crystal & space group & method & formation enthalpy [eV per atom] \\
\hline
Zr$_{6}$Ge$_{2}$N & P$\bar{3}$1m & DFT-r2SCAN & -0.61 \\